First-principles data

crystal & symmetry & system & method & remark & result \\
\hline
amorphous ternary oxide containing indium and zinc in a mole ratio of 5 to 1 & - & H atom (neighbours In at 1.98 Å (which has 4 O), In at 2.01 Å (5 O), In at 2.34 Å (5 O); nearest O at 2.52 and 2.62 Å; H at 2.29 Å) at an O vacancy holding two H (charge 0; as two H on metals; the missing O was bonded to 3 In; nearest metals In at 2.0 Å, In at 2.1 Å, In at 2.3 Å, In at 2.8 Å and In at 3.3 Å) & HSE06 on r2SCAN geometries & such values missed their lab check, which had only other elements; a learned potential made the glass; the sign means little, as η is near 1 & C_Q(²H) -0.026 MHz; quadrupole asymmetry parameter η 0.93 \\
Ag(111) slab, initially bare, with Cl surface coverage of 1.2 atoms per square nanometre & - & reaction Cl(g) → Cl(surface), surface unit cell of 0.86 nm² & RPBE//r2SCAN+rVV10 & r2SCAN+rVV10 missed its lab check & mean energy of reaction for building up this coverage from zero -2.48 eV \\
Si(111) bearing one Cl per top Si atom, following adsorption of 6.9 Cl per nm² & - & removal of one surface atom as SiCl4(g), surface unit cell of 1.15 nm² & RPBE//r2SCAN+rVV10 & not checked against measurements; a rebuilt layer, which a real surface needn't reach; an upper bound & ΔE$_{removal}$ at the most favorable site found, with any ligands drawn from the surface -0.44 eV \\
amorphous InGaZnO_x (In/Ga/Zn molar ratio 3/1/2) & - & interstitial H (charge 0; as H on metal; nearest metals Zn at 1.9 Å, In at 2.0 Å, Ga at 2.6 Å, In at 2.9 Å and Zn at 3.0 Å) & LAK on r2SCAN geometries & not checked against measurements; a learned potential made the glass; the structure isn't a minimum in HSE06; this form is never the stable one in HSE06 & standard deviation of the full EPR spectrum due to In, Ga and H hyperfine splittings 25.0 mT; RMS field spread σ$_{B}$ of the whole In, Ga and H EPR hyperfine pattern about its center of gravity (largest single-nucleus contribution excluded) 13.5 mT; fractional spin participation ratio in a supercell of approximately 170 atoms 0.067 \\
Hhfac adsorbed on Rh(211) & - & Hhfac: hexafluoroacetylacetone (enol) & optB88-vdW//rev-vdW-DF2 & the same calculation in rev-vdW-DF2 missed its lab check on binding energies & harmonic ΔG$_{ads}$ at 200 °C, 10 Pa -0.78 eV; harmonic ΔG$_{ads}$ at 300 °C, 10 Pa -0.47 eV; harmonic ΔG$_{ads}$ at 400 °C, 10 Pa -0.18 eV \\
zinc-blende GeSi & F-43m & interstitial Na, ordered model, charge +1, no free-carrier scattering, 1e20 defects/cm³ & r2SCAN + T-matrix and Boltzmann transport & this method missed its lab check on dopants that give free carriers; the real, disordered material conducts heat much less well & ⟨τ$_{ph}$-def⁻¹⟩ at 0.5 THz (IFC perturbation only) 0.0027 ns⁻¹; ⟨τ$_{ph}$-def⁻¹⟩ at 1 THz (IFC perturbation only) 0.048 ns⁻¹; ⟨τ$_{ph}$-def⁻¹⟩ at 1.5 THz (IFC perturbation only) 0.29 ns⁻¹; ⟨τ$_{ph}$-def⁻¹⟩ at 2 THz (IFC perturbation only) 1.3 ns⁻¹; ⟨τ$_{ph}$-def⁻¹⟩ at 3 THz (IFC perturbation only) 32 ns⁻¹; ⟨τ$_{ph}$-def⁻¹⟩ at 4 THz (IFC perturbation only) 75 ns⁻¹ \\
H interstitial in amorphous InGaZnO$_{4}$ (cooling rate 270 K/ps) & - & arithmetic mean over O sites with 4-fold coordination by In & DFT (r2SCAN) & a learned potential made the glass; not checked against measurements & relative site energy versus the average O site (q = +1) -0.13 eV \\
Al(N(CH3)2)(acac) adsorbed on Al/Ni-terminated NiAl(110) & - & acac: acetylacetonate & rev-vdW-DF2 & - & smallest bond length between Al of the adsorbate and Ni of the surface 2.30 Å; shortest aluminum-aluminum bond from adsorbate to surface 2.85 Å; smallest bond length between N of the adsorbate and Al of the surface 2.08 Å; longest C-C bond length in the adsorbate 1.49 Å; adsorbate Al–O bond length 1.83 Å; adsorbate C–O bond length 1.30 Å \\
decomposition of adsorbed AlH(CH$_{3}$)$_{2}$ to adsorbed AlH(CH$_{3}$) and adsorbed CH$_{3}$ on Al/Rh-terminated RhAl(110) & - & - & rev-vdW-DF2 & this method missed its lab check; only an estimate, as no saddle converged & E$_{a}$,app (from the gas-phase reactant) -2.19 eV \\
organosilica glass (SiCOH) with Si:CH3 = 3:2 (model composition Si$_{27}$C$_{18}$O$_{45}$H$_{54}$) & - & one N2 molecule, diffusion bottleneck in a single cell, its center 1.9 Å from the closest atom of the guest-free glass, closest contact d(N–H) = 2.29 Å & r2SCAN+rVV10 & not checked against measurements; the glass is a bond-switching model & activation energy of permeability (peak of the lowest-barrier path across the glass, gas-phase reference) 0.53 eV; activation energy for diffusion, from the most stable site to the top of the easiest path through the glass 0.71 eV; permeation-barrier zero-point correction ΔE$_{ZPE}$ 0.04 eV \\
hexagonal tantalum nitride & P$\bar{6}$m2, no. 187 & fluorine diffusing interstitially, highest TS for [001] diffusion, F coordination: 3 N + 6 Ta & DFT (r2SCAN) & - & shortest F-N interatomic distance 2.01 Å; shortest F-Ta interatomic distance 2.26 Å; distance from F to the nearest ideal N lattice site 1.70 Å; jump length of F 2.89 Å \\
monoclinic ZrO2 & P21/c & vacancy of O next to interstitial H, in its lowest form at each charge & hybrid DFT (HSE06) & not checked against measurements & transition level ε(1-/2-) measured from the VBM 5.12 eV; dε(-1/-2)/dP, referenced to the VBM 6 meV/GPa; d(E$_{C}$ − E$_{T}$)/dp, -1/-2 level -10 meV/GPa \\
CH$_{2}$NH$_{2}$* → CH$_{2}$* + NH$_{2}$* on Al-terminated Al$_{3}$Ta(110) & - & - & harmonic transition-state theory on RPBE//rev-vdW-DF2 & - & log10 of the forward rate coefficient in s⁻¹ at 200 °C -1.1; log10 of the forward rate coefficient in s⁻¹ at 300 °C 1.6; log10 of the forward rate coefficient in s⁻¹ at 400 °C 3.5; base-10 logarithm of the per-site reverse rate constant in s⁻¹ at 300 °C and unit coverages -4.8 \\
elementary reaction Al(C$_{2}$H$_{5}$)$_{3}$* → Al(C$_{2}$H$_{5}$)$_{2}$* + C$_{2}$H$_{5}$* on the Al-terminated (001) surface of θ-phase CuAl$_{2}$ with chlorine preadsorbed at 8.2 atoms/nm² & - & 1.46 nm² surface supercell & harmonic transition-state theory on optB88-vdW//rev-vdW-DF2 & the same calculation in rev-vdW-DF2 missed its lab check on clean surfaces' barriers; the surface itself rearranges; any barrier to entering the layer is left out; may be too fast, as any rise to the separated fragments isn't counted & log10 of the reactive sticking coefficient at 300 °C, neglecting site blocking by the layer -3.3 \\
cubic yttrium oxide & - & silver interstitial defect ($\mathrm{Ag_{i}}$) & hybrid DFT (HSE06) & a lower state may be missing; the carriers may be the host's own; a charge may not be stable; a further charge may be stable; this method missed its lab check & most positive stable charge 3 e \\
SiBr$_{3}$N(CH$_{3}$)$_{2}$ bound to the silicon-terminated (10$\bar{1}$1) face of hexagonal-phase MoSi$_{2}$ & - & - & optB88-vdW//rev-vdW-DF2 & the same calculation in rev-vdW-DF2 missed its lab check on binding energies & harmonic ΔG$_{ads}$ at 200 °C, 10 Pa 0.54 eV; harmonic ΔG$_{ads}$ at 300 °C, 10 Pa 0.82 eV; harmonic ΔG$_{ads}$ at 400 °C, 10 Pa 1.10 eV \\
Ru(0001)-(2×2)-O (0.25 ML, hcp sites) & - & reaction Ru(EtCp)2 → Ru(EtCp)* + EtCp* (Ru(EtCp)2 = bis(ethylcyclopentadienyl)ruthenium), 1.01 nm² surface unit cell & RPBE//r2SCAN+rVV10 & r2SCAN+rVV10 missed its lab check on barriers; a structure isn't fully relaxed; crowded by its periodic images; the saddle may be that of another motion & transition-state energy relative to the adsorbed state 2.49 eV \\
conversion of adsorbed CHCCHC and adsorbed oxygen into adsorbed CCHCC and adsorbed OH on Ir(211) & - & - & harmonic transition-state theory on rev-vdW-DF2 & this method missed its lab check on barriers & 200 °C forward rate constant per site at unit coverages, log10(k/s⁻¹) -3.6; 300 °C forward rate constant per site at unit coverages, log10(k/s⁻¹) -0.7; 400 °C forward rate constant per site at unit coverages, log10(k/s⁻¹) 1.4; base-10 logarithm of the per-site reverse rate constant in s⁻¹ at 300 °C and unit coverages 2.6 \\
TaN/o-Hf$_{0.5}$Zr$_{0.5}$O$_{2}$/TaN stack in short circuit ((001)-oriented Pca2_1 film, N-terminated (111) electrodes) & - & 8 cation planes thick, ordered alloy, rock-salt TaN strained to fit the film, abrupt single-domain model, polarization counted from cubic fluorite, polarity named as it started, planes counted from the interface that the polarization points away from & r2SCAN+rVV10 & not checked against measurements; the film didn't stay uniform, so its phase and any polarization are only the starting ones; an electrode reconstructed & average Bader charge of the cations in cation plane 7 2.67 e; average Bader charge of the cations in cation plane 8 2.59 e \\
tetragonal hafnium silicate & I4$_{1}$/amd, no. 141 & nitrogen–vacancy complex ($\mathrm{N_{O}}$–$\mathrm{V_{O}}$), q = +2, S = 1/2, approximate Cs symmetry & hybrid DFT (HSE06) & - & integrated spin density summed over all Hf sites -0.02 electrons; integrated spin density summed over all N sites 0.87 electrons; integrated spin density summed over all O sites 0.13 electrons; integrated spin density summed over all Si sites 0.01 electrons \\
4H-silicon carbide & - & copper on the carbon site ($\mathrm{Cu_{C}}$), polytype 4H, site C(k), defect charge +3, Cu off-site after relaxation & hybrid DFT (HSE06) & from a small supercell, whose images affect the defect strongly & on-site force constant of Cu along the softest direction 5.5 eV/Å²; intermediate principal on-site spring constant k$_{mid}$ of copper 5.5 eV/Å²; on-site force constant of Cu along the stiffest direction 11.4 eV/Å² \\
Mo(110) (clean surface) & - & reaction HfCl4 → HfCl4* (between the inhibitors) at a full inhibitor layer of trimethoxy(propyl)silane (bound by Si(nPr)(OMe)3 → SiC5H13O2* + CH2O* + ½ H2; 2.0 per nm²), less one molecule per cell,, in-plane cell area 1.54 nm², pressure of the gas 10 Pa & transition-state theory on rev-vdW-DF2//r2SCAN+rVV10 & not checked against measurements; from a constrained structure, not a true saddle; the top may be a constrained point on the way into the layer; with estimated vibrations & log10 of the site-normalised net rate (s⁻¹) at 150 °C, parallel reactions not considered -8.7; log10 of the site-normalised net rate (s⁻¹) at 250 °C, parallel reactions not considered -4.4; log10 of the site-normalised net rate (s⁻¹) at 350 °C, parallel reactions not considered -1.6 \\
cubic boron arsenide & F$\bar{4}$3m, no. 216 & S_As at the (111) CTB, rotation-type twin, net charge +1, vs. the equivalent bulk site on whichever side of the polar fault is lower in energy & PBEsol on rescaled r2SCAN geometries (VASP) & not checked against measurements; uncertain by about 0.005 eV from the potential step across the fault & E$_{seg}$ (hexagonal stacking, 1.1 Å from the fault midplane toward the cation face) 0.054 eV; site energy E$_{site}$ in cubic (ABC) stacking at a distance of 1.7 Å from the central plane of the fault in the anion-face direction 0.001 eV; site energy E$_{site}$ in cubic (ABC) stacking at a distance of 4.5 Å from the central plane of the fault in the anion-face direction -0.003 eV \\
amorphous In-Zn oxide (In:Zn = 1:3) & - & In atom (bonded to 5 O; 2.71 Å from the defect) at interstitial H (charge +1; as a hydroxyl; nearest metals Zn at 2.3 Å, In at 2.7 Å, Zn at 2.7 Å, Zn at 2.8 Å and In at 2.8 Å) & HSE06 on r2SCAN geometries & such values missed their lab check, which had only other elements; a learned potential made the glass & ¹¹⁵In quadrupolar coupling constant C_Q 252 MHz \\